DFT results

In the lab, CaCu (α, Pnma) shows a density of 3.52 g/cm³ (X-ray diffraction).
Task: estimate the r2SCAN result for CaCu (R-3m).
Answer: density 3.244 g/cm³, mean distance to the nearest neighbour 2.710 Å, lattice constant a 4.138 Å, lattice constant c 21.46 Å and mean distance from the Ca site to its 6 nearest neighbours 3.037 Å

Task: estimate the PBEsol result for Sc4PtIr3 (I4/mmm).
Answer: elastic constant C33 219.6 GPa, elastic constant C44 81.86 GPa, Poisson's ratio (Hill average) 0.348, longitudinal speed of sound in a polycrystal 4.593 km/s, transverse speed of sound in a polycrystal 2.217 km/s and elastic Debye temperature 291.5 K